H-covered Si(001)-2×1, band of the rock of SiH2 bonded to two Si (the higher in wavenumber of 2 such; one mode per cell) at the reacting site before the step H* + H* → H2(g) (with one atom from each of two neighbouring top atoms that aren't dimerised (SiH-H and SiH-H); each site atom also has an outer H), 2.4 nm² cell by r2SCAN+rVV10 (remark: not checked against measurements; this method's intensities are noisy on Si and Ge, and weak ones by twofold or more; less sure, as it couples to atoms that were held) → integrated IR absorption intensity per cell, polarised along the surface normal 0.3 km/mol
a-Si3N4 surface (4.3 NH2 nm⁻², 4.3 NH nm⁻²), band of the N-H stretch of weakly hydrogen-bonded NH bonded to two Si (one mode per cell), simulation cell of 1.2 nm² by DFT-PBEsol (remark: not checked against measurements; one small patch, and a learned potential made the glass; rough, from few k-points) → per-cell infrared absorption intensity summed over x and y in the surface plane 520 km/mol
OH-terminated α-cristobalite SiO2(101) with 4.9 single Si-OH groups per nm², band of the bend of OH bonded to Hf and Si (mixed with the bend of OH bonded to Si; motion of the slab's own bonds; 2 modes per cell) at the reacting site before the step Hf-O-H* + SiH3(NiPr2) → Hf-O-SiH3* + HNiPr2 (earlier: HfCl4 binds at O-H and loses Cl as HCl, then H2O replaces the grafted group's Cl with OH, releasing HCl (three times)), simulation cell of 1.6 nm² by DFT-PBEsol (remark: not checked against measurements) → integrated IR absorption intensity per cell, polarised along the surface normal 210 km/mol
hydroxylated rutile SnO2(110), with 4.7 terminal OH and 4.7 bridging OH per nm², band of the O-H stretch of hydrogen-bonded OH bonded to two Sn (6 modes per cell), 1.3 nm² cell by DFT-PBEsol (remark: not checked against measurements; rough, from few k-points) → per-cell infrared absorption intensity summed over x and y in the surface plane 16000 km/mol
bare AlN(10-10), band of the rock of CH3 bonded to N (the 4th highest in wavenumber of 4 such; one mode per cell) at the reacting site after the step SiMe3(NMe2) → SiMe3* + NMe2*, simulation cell of 0.9 nm² by DFT-PBEsol (remark: not checked against measurements; the product may have lower forms; rough, from few k-points) → per-cell infrared absorption intensity summed over x and y in the surface plane 1.4 km/mol
α-Al2O3(0001) (hydroxylated, bridging OH: 15.3 nm⁻²), band of the O-H stretch of OH bonded to two Al (the higher in wavenumber of 2 such; 2 modes per cell) at the reacting site before the step O-H* + Hf(OMe)4 → O-Hf(OMe)3* + MeOH, simulation cell of 1.4 nm² by rev-vdW-DF2 (remark: not checked against measurements) → integrated IR absorption intensity per cell, polarised along the surface normal 20 km/mol
clean AlAs(110), band of the antisymmetric deformation of CH3 bonded to C (6 modes per cell) at the reacting site after the step AsH2C(CH3)3(g) → AsHC(CH3)3* + H* (at two bonded surface atoms (bare Al and bare As)), 1.4 nm² cell by rev-vdW-DF2 (remark: not checked against measurements; the product may have lower forms) → integrated IR absorption intensity per cell, polarised along the surface normal 4.6 km/mol
Ge(110) with adsorbed H covering the rest of the surface, band of the bend of GeH bonded to three Ge (6 modes per cell) at the reacting site after the step H2S(g) → SH* + H* (at two bonded surface atoms (bare Ge and bare Ge)), simulation cell of 1.4 nm² by rev-vdW-DF2 (remark: not checked against measurements; the product may have lower forms) → integrated IR absorption intensity per cell, polarised along the surface normal 3.8 km/mol